First-principles data

Compound & System & Theory & Remark & Minimum energy thermochemically required for the reaction at 0 K [eV] \\
\hline
the gas-phase dissociative ionization e⁻ + NHiPr → (CH3)2CNH⁺ + H + 2 e⁻ & parent molecule: isopropylaminyl radical & CCSD(T)//ωB97X-D3(BJ) & not checked against measurements & 10.11 \\
gas-phase dissociative electron attachment e⁻ + SiF2(NEt2) → SiF2 + NEt2⁻ & - & r²SCAN-D4//ωB97X-D3(BJ) & not checked against measurements & 1.52 \\
gas-phase dissociative ionization e⁻ + Al(NMe2)2 → Al(NMe2)⁺ + NMe2 + 2 e⁻ & - & r²SCAN-D4//ωB97X-D3(BJ) & not checked against measurements & 9.77 \\
dissociative electron ionisation of isolated FeF(CO)$_3$ (products: FeF(CO)$_2$, CO⁺, 2 e⁻) & - & PBE0-D3(BJ)//ωB97X-D3(BJ) & not checked against measurements; a ground state's spin is unsure & 14.81 \\
dissociative electron ionisation of isolated Se(SiH$_3$)$_2$ (products: Se(SiH$_3$), SiH$_3$⁺, 2 e⁻) & - & B2GP-PLYP-D3(BJ)//ωB97X-D3(BJ) & not checked against measurements & 11.27 \\
GaHF⁻ + F dissociation channel of electron attachment to an isolated GaHF$_2$ molecule & - & ωB97M-V//ωB97X-D3(BJ) & not checked against measurements & 3.67 \\
e + SnClI$_2$ → I + SnClI+ + 2e (dissociative ionization, gas phase) & - & ωB97M-V//ωB97X-D3(BJ) & not checked against measurements & 10.01 \\
electron-impact fragmentation of CF$_3$OCH$_3$ gas into the cation CF$_3$OCH$_2$⁺ and the atomic anion H⁻ & parent molecule: methyl trifluoromethyl ether & CCSD(T)//ωB97X-D3(BJ) & not checked against measurements & 11.65 \\
gas-phase dissociative ionization e⁻ + B(allyl)Cl2 → B(allyl)Cl + Cl⁺ + 2 e⁻ & - & PBE0-D3(BJ)//ωB97X-D3(BJ) & not checked against measurements & 17.31 \\
ionizing collision of an electron with a free IrH(CO)$_3$ molecule producing Ir(CO)$_3$ + H⁺ + 2e & - & PBE0-D3(BJ)//ωB97X-D3(BJ) & not checked against measurements & 16.88 \\
electron-impact dissociative attachment of H$_3$PO$_4$ gas forming HOPO$_2$OH and H⁻ & parent molecule: phosphoric acid & CCSD(T)//ωB97X-D3(BJ) & not checked against measurements & 4.18 \\
the gas-phase ion-pair formation e⁻ + IrHCl2 → IrHCl⁺ + Cl⁻ + e⁻ & - & ωB97M-V//ωB97X-D3(BJ) & not checked against measurements & 9.18 \\
electron-impact dissociative attachment of SnH$_3$(SiH$_3$) gas forming SnH$_2$(SiH$_3$) and H⁻ & - & CCSD(T)//ωB97X-D3(BJ) & not checked against measurements & 2.42 \\
Mn(OH)(CO)$_2$⁻ formation through loss of neutral CO in DEA to gaseous Mn(OH)(CO)$_3$ & - & PBE0-D3(BJ)//ωB97X-D3(BJ) & not checked against measurements; the double hybrid and the other functionals disagree; a ground state's spin is unsure & -0.27 \\
electron-impact ion-pair formation of Ga⁺ and O⁻ from gas-phase GaO & - & ωB97M-V//ωB97X-D3(BJ) & not checked against measurements & 8.47 \\
gas-phase ion-pair formation e⁻ + VCl3(OEt) → VCl2(OEt)⁺ + Cl⁻ + e⁻ & - & B2GP-PLYP-D3(BJ)//ωB97X-D3(BJ) & not checked against measurements & 7.90 \\